Computed values

compound & symmetry & functional & calculated minimum direct energy gap [eV] \\
\hline
BaCr2Si2O7 & Pnma & r²SCAN+U & 3.09 \\